copper (Cu) in #225, Cl trapped at a vacancy, Cl coordinated by 12 Cu by r2SCAN meta-GGA => shortest Cl-Cu interatomic distance 2.62 Å, Cl offset from the closest perfect-lattice Cu position (a vacancy) 0.00 Å